1. a-Si3N4 surface model with 4.3 NH2 sites and 4.3 NH sites per nm², etch step (*N)Si(OH)3 + H2O(g) → *NH + Si(OH)4(g) (H2O breaking the last Si-N back bond, with a neighbouring group of the surface as the proton's relay; once the site has reacted with 2 H2O), Si site with initial Si-O bond lengths of 1.62, 1.64 and 1.64 Å and Si-N of 1.75 Å, cleavage of the 1.75 Å bond, 1.16 nm² surface cell: transition-state theory on rev-vdW-DF2//r2SCAN+rVV10 (remark: r2SCAN+rVV10 missed its lab check on barriers; its edge-sharing tetrahedra may be unusually reactive; one patch of a glass that a learned potential made; one site of one small amorphous model; the surface is metastable, as it has a lower form) log10 of the rate of crossing the barrier in s⁻¹ (from the gas at 1 Torr, per free site, 25 °C) -9.0, log10 of the rate of crossing the barrier in s⁻¹ (from the gas at 1 Torr, per free site, 250 °C) -3.7, log10 of the rate of crossing the barrier in s⁻¹ (from the gas at 1 Torr, per free site, 600 °C) -0.8, log10 of the rate constant of crossing the barrier in s⁻¹ (from the adsorbed state, 25 °C) -6.9, log10 of the rate constant of crossing the barrier in s⁻¹ (from the adsorbed state, 250 °C) 1.8, log10 of the rate constant of crossing the barrier in s⁻¹ (from the adsorbed state, 600 °C) 6.5
2. I-terminated Ge(100)-(2×1), one I per dimer atom, etch step (*Ge)2(*GeI)GeI + HF(g) → (*Ge)2GeIF + *GeHI (HF breaking the Ge-Ge dimer bond), lateral cell area of 1.28 nm²: transition-state theory on HSE06-D3(BJ)//r2SCAN+rVV10 with a ωB97M-V cluster correction (remark: r2SCAN+rVV10 missed its lab check on barriers; a lower path may exist) log10 of the rate of crossing the barrier in s⁻¹ (from the gas at 1 Torr, per free site, 25 °C) -32.5, log10 of the rate of crossing the barrier in s⁻¹ (from the gas at 1 Torr, per free site, 250 °C) -17.3, log10 of the rate of crossing the barrier in s⁻¹ (from the gas at 1 Torr, per free site, 600 °C) -9.0, log10 of the rate constant of crossing the barrier in s⁻¹ (from the adsorbed state, 25 °C) -27.0, log10 of the rate constant of crossing the barrier in s⁻¹ (from the adsorbed state, 250 °C) -10.6
3. H/Si(110) at a coverage of one H on every top-layer Si atom, etch step (*Si)(*SiH)2Si(OH) + HF(g) → (*SiH)2SiF(OH) + *SiH (HF breaking the Si-Si back bond), periodic slab with a lateral area of 1.25 nm²: transition-state theory on rev-vdW-DF2//r2SCAN+rVV10 (remark: r2SCAN+rVV10 missed its lab check on barriers) log10 of the rate of crossing the barrier in s⁻¹ (from the gas at 1 Torr, per free site, 25 °C) -21.1, log10 of the rate of crossing the barrier in s⁻¹ (from the gas at 1 Torr, per free site, 250 °C) -10.6, log10 of the rate of crossing the barrier in s⁻¹ (from the gas at 1 Torr, per free site, 600 °C) -4.9, log10 of the rate constant of crossing the barrier in s⁻¹ (from the adsorbed state, 25 °C) -18.2, log10 of the rate constant of crossing the barrier in s⁻¹ (from the adsorbed state, 250 °C) -5.0, log10 of the rate constant of crossing the barrier in s⁻¹ (from the adsorbed state, 600 °C) 2.0
4. H-covered 4H-SiC(0001), reaction SiH4(g) + H* → SiH3* + H2(g) (exchange with a surface group; the molecule's Si atom gives one of its own H atoms to the leaving group, and takes the surface's) at a surface Si atom, 0.98 nm² slab cell: transition-state theory on HSE06-D3(BJ)//r2SCAN+rVV10 (remark: not checked against measurements) log10 of the rate of crossing the barrier in s⁻¹ (from the gas at 1 Torr, per free site, 1100 °C) -1.6, log10 of the rate of crossing the barrier in s⁻¹ (from the gas at 1 Torr, per free site, 1350 °C) -0.2, log10 of the rate of crossing the barrier in s⁻¹ (from the gas at 1 Torr, per free site, 1600 °C) 0.8
5. hydroxylated (101) face of α-cristobalite (SiO2) bearing 4.9 Q³ silanols per nm², etch step (*O)SiF(CH3)2 + HCl(g) → *OH + SiClF(CH3)2(g) (HCl breaking the last Si-O back bond), periodic slab with a lateral area of 1.63 nm²: transition-state theory on rev-vdW-DF2//r2SCAN+rVV10 (remark: r2SCAN+rVV10 missed its lab check on barriers) log10 of the rate of crossing the barrier in s⁻¹ (from the gas at 1 Torr, per free site, 25 °C) -12.3, log10 of the rate of crossing the barrier in s⁻¹ (from the gas at 1 Torr, per free site, 250 °C) -5.9, log10 of the rate of crossing the barrier in s⁻¹ (from the gas at 1 Torr, per free site, 600 °C) -2.4, log10 of the rate constant of crossing the barrier in s⁻¹ (from the adsorbed state, 25 °C) -8.3, log10 of the rate constant of crossing the barrier in s⁻¹ (from the adsorbed state, 250 °C) 0.4, log10 of the rate constant of crossing the barrier in s⁻¹ (from the adsorbed state, 600 °C) 5.0